1. substitutional lanthanum on an tantalum site in a-Ta50Si20N30, averaged over the different sites: r²SCAN (remark: not checked against measurements; a learned potential made the glass) site-substitution energy against elemental bulk La and Ta 0.89 eV
2. Al3Ti(110) slab with one Ga atom substituted at the Ti site 1.3 Å below its Al-terminated surface, optimized geometry has Ga off its nominal site: r²SCAN+rVV10 on rescaled rev-vdW-DF2 geometries (remark: the same calculation in rev-vdW-DF2 missed its lab check on pure metals) substitution energy E_sub with GaH3 gas minus 3/2 H2 as the Ga reservoir and solid Ti as the Ti reservoir 0.42 eV, segregation energy relative to the equivalent site 4.0 Å below the surface (negative if this site is favored) -0.10 eV
3. Al/Ni-terminated (110) face of NiAl with one palladium atom substituted at a top-layer aluminum site: rev-vdW-DF2 (remark: this method missed its lab check on pure metals) substitution energy of Pd for Al relative to bulk Pd and bulk Al 0.94 eV, segregation energy relative to the equivalent site 4.2 Å below the surface (negative if this site is favored) 0.15 eV
4. As in place of one Ni atom 4.0 Å below the Ni/Si-terminated NiSi(111) surface, axes b < a < c: rev-vdW-DF2 (remark: this method missed its lab check on pure metals; metastable, as a structure with a displaced host atom lies over 1 eV lower) substitution energy ΔE_sub (As source: AsH3 gas minus 3/2 H2, Ni sink: bulk ferromagnetic Ni) 2.44 eV
5. substitutional Al at the Ti site 1.0 Å below the Si-terminated C54-TiSi2(111) surface, indices refer to a cell with a < b < c: RPBE on rescaled rev-vdW-DF2 geometries (remark: the same calculation in rev-vdW-DF2 missed its lab check on pure metals; the clean surface is partly reconstructed) substitution energy of Al for Ti relative to bulk Al and bulk Ti 1.80 eV, segregation energy relative to the equivalent site 4.7 Å below the surface (negative if this site is favored) -1.05 eV
6. Br in place of one Rh atom in the top plane of the Rh(111) surface, Br relaxes off the site: rev-vdW-DF2 (remark: this method missed its lab check on pure metals; metastable, as the impurity lies lower away from the site) Br_Rh defect formation energy with chemical potentials fixed by gas-phase HBr minus ½ H2 for Br and the elemental solid for Rh -0.37 eV, segregation energy relative to the equivalent site 4.3 Å below the surface (negative if this site is favored) -3.47 eV
7. one substitutional iodine atom on the molybdenum sublattice 0.1 Å beneath the Mo/Si-terminated (110) facet of tetragonal-phase MoSi2, optimized geometry has I off its nominal site: RPBE on rescaled rev-vdW-DF2 geometries (remark: the same calculation in rev-vdW-DF2 missed its lab check on pure metals; metastable, as the impurity lies lower away from the site) I_Mo defect formation energy with chemical potentials fixed by gas-phase HI minus ½ H2 for I and the elemental solid for Mo 0.87 eV, segregation energy relative to the equivalent site 4.6 Å below the surface (negative if this site is favored) -7.56 eV
8. RuAl(100) slab with one Sn atom substituted at the Ru site 1.3 Å below its Al-terminated surface: BEEF-vdW on rescaled rev-vdW-DF2 geometries (remark: the same calculation in rev-vdW-DF2 missed its lab check on pure metals; metastable, as the impurity lies lower away from the site) substitution energy E_sub (Sn from solid α-Sn, Ru to solid Ru) 2.61 eV, segregation energy relative to the equivalent site 4.3 Å below the surface (negative if this site is favored) 1.27 eV
9. substitutional Si at a top-layer Al site of the Al-terminated γ-TiAl(110) surface, indices given with respect to the four-atom unit cell: r²SCAN+rVV10 on rescaled rev-vdW-DF2 geometries (remark: the same calculation in rev-vdW-DF2 missed its lab check on pure metals; the slab may have a lower magnetic state) substitution energy of Si for Al relative to bulk Si and bulk Al -0.44 eV, segregation energy relative to the equivalent site 5.5 Å below the surface (negative if this site is favored) -0.08 eV
10. Br in place of one N atom in the top plane of the TiN(100) surface, optimized geometry has Br off its nominal site: r²SCAN+rVV10 on rescaled rev-vdW-DF2 geometries (remark: the same calculation in rev-vdW-DF2 missed its lab check on pure metals) substitution energy (Br taken from gaseous HBr minus ½ H2, N returned to gaseous NH3 minus 3/2 H2) -0.44 eV, segregation energy relative to the equivalent site 4.3 Å below the surface (negative if this site is favored) -7.20 eV
11. substitutional N at a site 2.1 Å below the Ru(0001) surface, optimized geometry has N off its nominal site: RPBE on rescaled rev-vdW-DF2 geometries (remark: the same calculation in rev-vdW-DF2 missed its lab check on pure metals) substitution energy E_sub with NH3 gas minus 3/2 H2 as the N reservoir and solid Ru as the Ru reservoir 3.84 eV, segregation energy relative to the equivalent site 4.2 Å below the surface (negative if this site is favored) -0.50 eV
12. substitutional B at a site 2.2 Å below the W(110) surface, optimized geometry has B off its nominal site: BEEF-vdW on rescaled rev-vdW-DF2 geometries (remark: the same calculation in rev-vdW-DF2 missed its lab check on pure metals) substitution energy E_sub with BH3 gas minus 3/2 H2 as the B reservoir and solid W as the W reservoir 1.70 eV, segregation energy relative to the equivalent site 4.4 Å below the surface (negative if this site is favored) -0.07 eV
13. C in place of one Al atom 4.0 Å below the Al-terminated Al3Ta(110) surface, C relaxes off the site: RPBE on rescaled rev-vdW-DF2 geometries (remark: the same calculation in rev-vdW-DF2 missed its lab check on pure metals) ΔEf(C_Al) vs. CH4(g) − 2 H2(g) and solid Al 3.46 eV
14. substitutional N atom in the topmost atomic layer of the stepped Mo(321) surface, optimized geometry has N off its nominal site: rev-vdW-DF2 (remark: this method missed its lab check on pure metals; metastable, as the impurity lies lower away from the site) substitution energy E_sub with NH3 gas minus 3/2 H2 as the N reservoir and solid Mo as the Mo reservoir -0.46 eV, segregation energy relative to the equivalent site 4.0 Å below the surface (negative if this site is favored) -2.67 eV
15. ZrSi2(021) slab with one N atom substituted at the Zr site 4.6 Å below its Si-terminated surface, axes c < a < b, N relaxes off the site: rev-vdW-DF2 (remark: this method missed its lab check on pure metals) substitution energy E_sub with NH3 gas minus 3/2 H2 as the N reservoir and solid Zr as the Zr reservoir 4.42 eV
16. P in place of one Ni atom 5.2 Å below the ferromagnetic Ni(100) surface: RPBE on rescaled rev-vdW-DF2 geometries (remark: the same calculation in rev-vdW-DF2 missed its lab check on pure metals) substitution energy ΔE_sub (P source: PH3 gas minus 3/2 H2, Ni sink: bulk ferromagnetic Ni) -0.71 eV